freestanding 1T-PtSe2 monolayer with one Bi adatom by r2SCAN+rVV10 → stable defect charge q (EF = midgap) 0.00 e
aqueous F⁻ association ([TaF5(H2O)2] + F⁻ = [TaF6]⁻ + 2 H2O) by r2SCAN-D4/SMD//B3LYP-D4 with no outer waters (remark: the same calculation in ωB97M-V/SMD missed its lab check; the method's mean absolute error on like measurements is 8.8 log units) → log₁₀ K_bind (25 °C) 30.1
a-Al2O3/a-InGaZnO4 stack, added C atom (bonded to 1 H at 1.09 Å and 3 O at 1.39 to 1.42 Å; 0.6 Å into the amorphous InGaZnO4 from the interface) at C on O's site with added H (charge +3; 0.3 Å into the amorphous InGaZnO4 from the interface) in a stack by HSE06 ΔSCF (remark: atoms' shifts narrowly missed their lab check; one small model of the interface; includes a wider rearrangement of the stack; atoms move off their sites; a lower structure may be missing) → ECL(C 1s) − E_VBM(a-InGaZnO4) on a binding-energy scale calibrated to one measured line 286.95 eV
gas-phase reaction Ag(OEt) → AgH + MeCHO by r2SCAN-D4//PBE0-D3(BJ) (remark: not checked against measurements) → heat of reaction at 298 K (ΔH, negative if exothermic) 26.9 kJ mol⁻¹
gas-phase reaction [InMe2(OH)]2 → 2 InMe2(OH) by a collision-limit estimate on ωB97M(2)//PBE0-D3(BJ) (remark: not checked against measurements) → common logarithm of an upper bound on the high-pressure-limit rate constant in s⁻¹ at 200 °C -2.3, common logarithm of an upper bound on the high-pressure-limit rate constant in s⁻¹ at 300 °C 1.6, common logarithm of an upper bound on the high-pressure-limit rate constant in s⁻¹ at 400 °C 4.4
H–Si(100)(2×1) with one Si–H bond per dimer atom, band of the bend of SiH bonded to three Si (2 modes per cell) at the reacting site before the step Si-H* + SiMe3(NMe2) → Si-SiMe3* + HNMe2, simulation cell of 1.2 nm² by r2SCAN+rVV10 (remark: not checked against measurements; this method's intensities are noisy on Si and Ge, and weak ones by twofold or more) → IR band intensity per simulation cell (electric field along the surface normal) 0.9 km/mol
CsCl-type IrAl(110) / Si-terminated fluorite NiSi2(111) junction, listed from the bottom up, strained by up to 1.6%, each crystal's close-packed rows turned from the last one's by 9° by PBEsol + spin-orbit coupling + Landauer transport (remark: the same calculation in r2SCAN missed its lab check on sharp joins of pure metals; an idealized interface) → specific resistance 5.85 fΩ m², avg. electron reflectance as seen from the bottom IrAl side 60.8 %, mean backscattering probability for electrons from the upper NiSi2 79.9 %, ballistic Landauer conductance per unit area 0.1203 ×10¹⁵ S/m²
elementary step Ni(CH2CHCH2)* → Ni(CH2CHCH)* + H* on NiAl(110) (Al/Ni termination, Al(CH3) precoverage 6.4 nm⁻²), A = 0.94 nm² by harmonic transition-state theory on rev-vdW-DF2 (remark: this method missed its lab check on clean surfaces' barriers; the layer rearranges into a higher form than its reference, and a lower one may exist; an adsorbed state may be short-lived) → log10 kb (s⁻¹ per site, unit coverages) at 300 °C 12.3